Simulation summary

Crystal & Symmetry & System & Functional & Density of states N(E) averaged over approximately E$_F$ ± 0.4 eV [states/eV per atom] \\
\hline
orthorhombic SnAl$_4$Ag$_3$Ba$_2$ & C222, no. 21 & germanium substitutional on aluminum (site 3 of 3), 1 of 12 replaced & r²SCAN+SOC & 0.469 \\